Computed values

Q: What does AM05 give for tetragonal ZnCdTe2 [P-4m2] (remark: doubtful: it includes the strain energy of another functional's geometry)?
A: The formation energy referenced to the F-43m phases of CdTe and ZnTe is 11.44 meV/atom.